DFT results

regular In-O bond near the interface of Al₂O₃-covered In₀.₅Ga₀.₅As(001) (cation-terminated), 0.5 Å into the amorphous Al2O3 from interface 1, the upper cation-terminated (001) face of In0.5Ga0.5As against Al2O3, total charge 0, reaction: among the atoms of In-O + HF, a step that breaks In-O and F-H and forms O-H by HISS (remark: one path at one site in one model; a more direct path may be much lower; not checked against measurements) => ΔE_TS vs. neutral site + HF(g) 0.75 eV
near-interfacial V_O in Si₀.₇₅Ge₀.₂₅(001)/SiO₂/HfO₂ (Si₀.₇₅Ge₀.₂₅ pseudomorphic to Si), 2.6 Å into the amorphous SiO2 from interface 1, the upper (001) face of Si0.75Ge0.25 against SiO2, total charge 0, reaction: among the atoms of Si-Si + HF, a step that breaks F-H and forms Hf-O, O-Hf, Si-H and Si-F by RPBE (remark: one path at one site in one model; a more direct path may be much lower; not checked against measurements) => ΔE_TS vs. neutral site + HF(g) 1.58 eV
oxygen vacancy near the interface of nitridation-treated SiO₂ on the polar surfaces of 4H-SiC, 5.6 Å into the amorphous SiO2 from interface 1, the Si face, (0001), of 4H-SiC against nitrided SiO2, total charge 0, reaction: Si-Si + HF → Si-F + H-Si by HISS (remark: one path at one site in one model; an end point may not be fully relaxed; may include a change elsewhere in the stack; more than one step, with one saddle converged; not checked against measurements) => ΔE_TS vs. neutral site + HF(g) 1.42 eV
V_O near the GeO₂/Ge(001) interface, 2.1 Å into the amorphous GeO2 from interface 1, total charge 0, reaction: Ge-Ge + HF → Ge-F + H-Ge by HSE06 (remark: one path at one site in one model; not checked against measurements) => ΔE_TS vs. neutral site + HF(g) 2.13 eV, E_FS relative to neutral site + HF(g) 0.53 eV